First-principles data

alpha-SrSiO$_{3}$, $\mathrm{Sc_{Sr}}$ defect (site 1 of 2), substitution level 1/6 / r2SCAN+D3(BJ)-ATM (remark: doubtful: it includes the strain energy of another functional's geometry) / energy of substitution 2.3 eV
MoNi8 [I4/mmm], neutral Mo-on-Ni antisite (next to 2 Mo and 10 Ni), 27-atom cell, Mo-rich / hybrid DFT (HSE06) (remark: doubtful: it includes the strain energy of another functional's geometry) / formation energy 0.5 eV
MgPd2Cu [P4/mmm], neutral B interstitial, 32-atom cell, from the pure elements / BEEF-vdW (remark: doubtful: it includes the strain energy of another functional's geometry) / formation energy 0.8 eV
Nb$_{3}$S [#5], $\mathrm{Ta_{Nb}}$ defect (4-fold site), substitution level 1/24 / vdW-DF-C09 (remark: doubtful: it includes the strain energy of another functional's geometry) / energy of substitution 0.4 eV
MgLa$_{2}$N$_{2}$ [#139] / MS0 / calculated bandgap energy 0.0 eV
In$_{2}$AlP$_{3}$ [#156], $\mathrm{Mg_{In}}$ defect (site 3 of 4), substitution level 1/16 / DFT (LDA) / calculated max. energy gap near E$_{F}$ 0.985 eV / calculated energy separation between the highest filled and lowest empty states 0.000 eV
tetragonal ScRhPt₂ [P4/mmm, tetragonal], neutral Pt antisite on the Sc site, 32-atom supercell / DFT-PBEsol / electronic density of states near the Fermi level (within about 0.4 eV) 0.828 states/eV per atom
CaY2O2 [I4/mmm], (101) surface, 11.3 Å film / MACE-MPA-0 (machine-learned potential) / specific surface energy 0.6 J/m^2
Sr3Bi2 [P-3m1], (11-20) surface, 14.1 Å film / SCAN+rVV10 (remark: doubtful: it includes the strain energy of another functional's geometry) / specific surface energy 0.6 J/m^2
InGa5P3Sb3 [P1], neutral Sb-on-Ga antisite (site 5 of 5), 24-atom cell / DFT (r2SCAN) / mean radial displacement of the defect's first coordination shell (positive outward) 0.218 angstrom / largest host-atom relaxation distance 0.313 angstrom
Ag$_{2}$Cu$_{7}$ (11$\bar{2}$0) surface [#162], slab thickness = 4.6 Å / DFT (r2SCAN) / specific surface energy 1.4 J/m^2
ordered Sn$_{0.25}$Si$_{0.25}$Ge$_{0.5}$ [#156], $\mathrm{Sb_{Si}}$ defect (next to 1 Ge and 3 Si), substitution level 1/8 / DFT-PBEsol / cell parameter a 4.124 angstrom / lattice constant c 13.68 angstrom / average of the 4 shortest interatomic distances from the doping site 2.666 angstrom / change in average atomic volume 2.285 %
UCo$_{2}$Ge$_{2}$ [#139], $\mathrm{Mn_{Co}}$ defect, substitution level 1/10 / DFT (LDA) (remark: doubtful: it includes the strain energy of another functional's geometry) / energy of substitution 0.4 eV
SrCa5S6 [C2/m] / hybrid DFT (HSE06) / calculated max. energy gap near E$_{F}$ 3.420 eV / calculated energy separation between the highest filled and lowest empty states 3.420 eV
KTl$_{2}$AgH$_{4}$ [#44] / hybrid DFT (HSE06) / effective mass of electrons 0.37 m₀
ScMoO$_{4}$F [#12], $\mathrm{F_{i}}^{0}$ defect, relative to the pure elements, supercell of 28 atoms / hybrid DFT (HSE06) / formation energy 0.5 eV
ordered Fe$_{2}$Ga$_{0.5}$Al$_{2.5}$ (110) surface [#123], slab thickness = 4.1 Å / DFT-PBEsol / magnetization M 0.8 μ_B/atom
KSbF$_{6}$ [#225] / HSE06@PBE / calculated E$_{g}$^dir 7.835 eV
Ba$_{2}$Au$_{3}$Zn$_{4}$Sn [#21], $\mathrm{Ag_{Zn}}$ defect (site 2 of 3), substitution level 1/12 / rev-vdW-DF2 / electronic density of states near the Fermi level (within about 0.4 eV) 0.491 states/eV per atom
MgLa$_{2}$Sn$_{8}$ [#123], $\mathrm{H_{i}}^{0}$ defect, 33 atoms/cell / DFT (r2SCAN) / electronic density of states near the Fermi level (within about 0.4 eV) 0.490 states/eV per atom
Cu$_{2}$CdSiS$_{3}$Te [#8] / HISS / calculated max. energy gap near E$_{F}$ 2.243 eV / calculated energy separation between the highest filled and lowest empty states 2.243 eV
Sn$_{2}$SbSe$_{4}$ (100) surface [#43], slab thickness = 10.4 Å / rMS-RPBEl / electronic density of states near the Fermi level (within about 0.2 eV) 0.249 states/eV per atom
ordered Sc$_{0.375}$Ga$_{0.625}$N [#119] / MACE-MPA-0+D3(BJ) (machine-learned potential) / shear sound speed (polycrystalline) 3.435 km s⁻¹ / Debye characteristic temperature from elastic data 494.8 K
Ni7Si [Fm-3m] / rVV10 / electronic density of states near the Fermi level (within about 0.4 eV) 1.286 states/eV per atom / largest single-site spin moment (m$_{max}$) 0.564 μB
LaRh$_{2}$P$_{2}$ (100) surface [#139], slab thickness = 6.2 Å / DFT-PBEsol / WF 4.1 eV
CdHgSiSe$_{4}$ [#82] / MACE-MPA-0 (machine-learned potential) / volume 28 Å³ per atom
Zn$_{3}$HgS$_{3}$Se [#38] / DFT-PBEsol / effective mass of electrons 0.11 m₀
ZrMoN$_{2}$ [#148], $\mathrm{Sc_{Zr}}$ defect (site 2 of 2), substitution level 1/12 / DFT-PBEsol / energy of substitution -0.1 eV
Nb$_{6}$RuAu [#200], $\mathrm{Au_{Ru}}^{0}$ defect, 32 atoms/cell / DFT (r2SCAN) / mean radial displacement of the defect's first coordination shell (positive outward) 0.046 angstrom / largest host-atom relaxation distance 0.048 angstrom
ZrTi$_{2}$Re$_{8}$Al [#156] / DFT (r2SCAN) / electronic density of states near the Fermi level (within about 0.4 eV) 0.740 states/eV per atom / mixing enthalpy with respect to P3m1 Ti$_{3}$Re$_{8}$Al and P3m1 Zr$_{3}$Re$_{8}$Al -2.857 meV atom⁻¹
VFe2Pd6 [Fmmm] / BEEF-vdW (remark: doubtful) / electronic density of states near the Fermi level (within about 0.4 eV) 0.809 states/eV per atom / electron spin polarization in an energy window around E$_{F}$ -52.29 % / largest single-site spin moment (m$_{max}$) 2.984 μB
ScGaAlN$_{3}$ [#36], $\mathrm{Mg_{Sc}}$ defect, substitution level 1/4 / PET-OMat-S+D3(BJ) (machine-learned potential) / energy of substitution 2.9 eV